When KNaCl2 [P-3m1] (+1.5% biaxial strain in the (0001) plane, other dimensions held) is calculated with TASK, the hole mass (harmonic mean over directions) is 2.107 m_e.

We ran GGA-PBEsol on AuCu5Br6 [P3m1] and found that its density is 5.989 g/cm³, its mean distance to the nearest neighbour is 2.422 Å, its lattice constant a is 3.965 Å, its lattice constant c is 20.24 Å and its mean distance from the Br site to its 4 nearest neighbours is 2.471 Å.

We ran RPBE on ScYN2 [P4/mmm, tetragonal] and found that its volume is 13.5 Å³ per atom.

When Al2B4N5P [Cm, monoclinic] is calculated with r²SCAN, the density of states within about 0.4 eV of the Fermi level is 0.084 states/eV per atom.